crystal	symmetry	functional	average Bader volume of Mg [Å^3]	average Bader volume of Hg [Å^3]	average Bader volume of F [Å^3]
trigonal F6 Hg1 Mg2	P-31m	DFT (r2SCAN)	4.4	18.2	14.5